First-principles data

Compound & System & Method & Remark & Result \\
\hline
bare W(110) surface & Ru atom (bonded to 7 C, and to 3 W of the surface) of intact adsorbed (2,4-dimethylpentadienyl)(ethylcyclopentadienyl)ruthenium, coverage 0.88 per nm² & r2SCAN+rVV10 & partly dissociated, with a bond stretched by over 18% & smallest bond length d(Ru–C) 2.11 Å; longest Ru–C bond length 2.41 Å; shortest adsorbate–surface Ru–W distance 2.70 Å; maximum Ru–W bond distance to the substrate 2.80 Å; z coordinate relative to the highest non-hydrogen atom of the slab without adsorbate 2.3 Å \\
hydroxylated α-cristobalite SiO₂(101) (single silanols, 4.9 OH/nm²) & Ru atom (in a molecule with no bond to the surface; bonded to 10 C) of intact adsorbed RuCp2, coverage 0.61 per nm² & r2SCAN+rVV10 & - & smallest bond length d(Ru–C) 2.17 Å; longest Ru–C bond length 2.20 Å; z coordinate relative to the highest non-hydrogen atom of the slab without adsorbate 2.4 Å \\
clean α-Al₂O₃(0001) surface & Ru atom (bonded to 10 C, and to Al of the surface) of intact adsorbed Ru(EtCp)2, coverage 0.73 per nm² & r2SCAN+rVV10 & - & smallest bond length d(Ru–C) 2.17 Å; longest Ru–C bond length 2.21 Å; Ru–Al bond length to the surface 2.96 Å; z coordinate relative to the highest non-hydrogen atom of the slab without adsorbate 3.4 Å \\
bare Ru(0001) surface & Ru atom (in C14H16Ru; bonded to 10 C, and to Ru of the surface) of reacted Ru(EtCp)2 (split into C14H16Ru (on Ru) and 2 × H (on Ru)), coverage 0.99 per nm² & r2SCAN+rVV10 & other products may be lower & smallest bond length d(Ru–C) 2.17 Å; longest Ru–C bond length 2.27 Å; Ru–Ru bond length to the surface 2.92 Å; z coordinate relative to the highest non-hydrogen atom of the slab without adsorbate 2.9 Å \\
hydroxylated monoclinic HfO2(-111), with 2.3 terminal OH and 2.3 bridging OH per nm² & Ru atom (in C7H9Ru; bonded to 5 C, and to 3 O and Hf of the surface) of the adsorbed product of the step O-H* + Ru(EtCp)(dmpd) → O-Ru(EtCp)* + Hdmpd (dmpd = 2,4-dimethylpentadienyl), coverage 0.76 per nm² & r2SCAN+rVV10 & the product may have lower forms & smallest bond length d(Ru–C) 2.11 Å; longest Ru–C bond length 2.15 Å; shortest adsorbate–surface Ru–O distance 2.09 Å; maximum Ru–O bond distance to the substrate 2.26 Å; Ru–Hf bond length to the surface 2.78 Å; z coordinate relative to the highest non-hydrogen atom of the slab without adsorbate 0.6 Å \\
(110) surface of molybdenum with a 2×1 superstructure of oxygen in threefold hollows at half-monolayer coverage & Ru atom (in C6H8Ru; bonded to 4 C, and to O and 3 Mo of the surface) of reacted (benzene)(1,3-cyclohexadiene)ruthenium (split into C6H8Ru (on Mo and O) and C6H6 (with no bond to the surface)), coverage 0.89 per nm² & r2SCAN+rVV10 & other products may be lower & smallest bond length d(Ru–C) 2.17 Å; longest Ru–C bond length 2.22 Å; Ru–O bond length to the surface 2.13 Å; shortest adsorbate–surface Ru–Mo distance 2.46 Å; maximum Ru–Mo bond distance to the substrate 2.96 Å; z coordinate relative to the highest non-hydrogen atom of the slab without adsorbate 0.8 Å \\
bare Cu(111) surface & Ru atom (bonded to 7 C) of intact adsorbed tricarbonyl(1,3-cyclohexadiene)ruthenium, coverage 1.14 per nm² & r2SCAN+rVV10 & at best metastable, as a reacted form is lower & smallest bond length d(Ru–C) 1.87 Å; longest Ru–C bond length 2.45 Å; z coordinate relative to the highest non-hydrogen atom of the slab without adsorbate 2.5 Å \\
Si₃N₄(0001) (β phase, NH₂: 6.0 nm⁻², NH: 6.0 nm⁻²) & Ru atom (in C7H9Ru; bonded to 5 C, and to 2 N of the surface) of the adsorbed product of the step N-H* + Ru(EtCp)2 → N-Ru(EtCp)* + EtCpH, coverage 0.67 per nm² & r2SCAN+rVV10 & the product may have lower forms & smallest bond length d(Ru–C) 2.09 Å; longest Ru–C bond length 2.21 Å; shortest adsorbate–surface Ru–N distance 1.94 Å; maximum Ru–N bond distance to the substrate 2.51 Å; z coordinate relative to the highest non-hydrogen atom of the slab without adsorbate 1.3 Å \\